{"formula": "BCl3 adsorbed on low-cristobalite SiO2(101) with a surface Cl density of 4.9 nm⁻²", "case": "molecular adsorption, coverage 0.61 nm⁻²", "xc": "ωB97M-V//r2SCAN+rVV10", "remark": "not checked against measurements", "E_ad (negative values indicate attraction to the surface) [eV]": -0.35}
{"formula": "amorphous In-Ga-Zn oxide (In:Ga:Zn = 5:1:6)", "case": "In atom (bonded to 6 O; 3.39 Å from the defect) at an O vacancy (charge 0; the missing O was bonded to 2 In and 2 Zn; nearest metals In at 1.6 Å, In at 1.9 Å, Zn at 2.3 Å, Zn at 2.7 Å and Zn at 2.9 Å)", "xc": "LAK on r2SCAN geometries", "remark": "such values missed their lab check, which had only other elements; a learned potential made the glass", "C_Q(¹¹⁵In) [MHz]": -116}
{"formula": "a-InGaZnO (In:Ga:Zn = 2:1:3)", "case": "Zn atom (bonded to 5 O; 2.41 Å from the defect) at interstitial H (charge -1; as a hydroxyl; nearest metals Zn at 2.3 Å, Zn at 2.4 Å, Ga at 2.7 Å, Zn at 2.9 Å and Ga at 3.0 Å)", "xc": "HSE06 on r2SCAN geometries", "remark": "such values missed their lab check; a learned potential made the glass; it may ionize in a larger cell; metals trap two of the electrons, and in HSE06 such forms are almost never as stable as charge +1", "zinc-67 quadrupolar coupling C_Q [MHz]": 24.0}
{"formula": "CH3C* → CH3* + C* on the Si-terminated (210) facet of HfSi in the b < c < a axis setting", "xc": "harmonic transition-state theory on rev-vdW-DF2", "remark": "this method missed its lab check on barriers; the surface itself rearranges", "lg(k_rev/s⁻¹) at 300 °C, site-normalised, unit coverages": 4.2}